{"compound": "an extra Br atom in amorphous TaN", "system": "in one cell, at the most stable site, with nearby atoms Ta 2.63, Ta 2.70, Ta 2.70, N 2.72, N 2.76, N 2.95, N 2.99, Ta 3.12 Å away", "method": "r2SCAN", "remark": "a most stable site has a host atom moved to another place, and a lower one may have been missed; a learned potential made the glass", "vibrational frequency of Br in the fixed host (lowest of three modes) [cm⁻¹]": 136, "vibrational frequency of Br in the fixed host (middle of three modes) [cm⁻¹]": 163, "vibrational frequency of Br in the fixed host (highest of three modes) [cm⁻¹]": 218}
{"compound": "an extra Br atom in amorphous Ti42Si8N50", "system": "in one cell, at the most stable site, with nearby atoms Ti 2.49, Ti 2.55, Ti 2.71, Ti 2.72, Si 2.75, N 2.78 Å away", "method": "r2SCAN", "remark": "a most stable site has a host atom moved to another place, and a lower one may have been missed; a learned potential made the glass", "vibrational frequency of Br in the fixed host (lowest of three modes) [cm⁻¹]": 151, "vibrational frequency of Br in the fixed host (middle of three modes) [cm⁻¹]": 192, "vibrational frequency of Br in the fixed host (highest of three modes) [cm⁻¹]": 227}